DFT results

According to r2SCAN, interstitial F at the coincidence interface of C54 TiSi2(001) with Si-terminated 3C-SiC(111) (one solute atom per 0.59 nm², matched at 3:7 surface cells, rotated by 10.7°, SiC strained by 1.6% and 1%, with a the shortest axis and c the longest) (remark: not checked against measurements; an idealized interface, with no sites tried inside the SiC; includes a transfer of charge that parted faces wouldn't have) has a bulk-to-free-surface segregation energy of an interstitial solute, bulk TiSi₂ to SiC fracture surface (negative ⇒ segregation favoured) of -5.49 eV.